Task: estimate the MACE-MPA-0 (machine-learned potential) result for Sr6S5Se (C2/m, No. 12) (under biaxial strain of +2.25% in the (001) plane, other dimensions fixed) (remark: without LO-TO splitting).
Answer: highest optical phonon frequency at Γ 206 cm^-1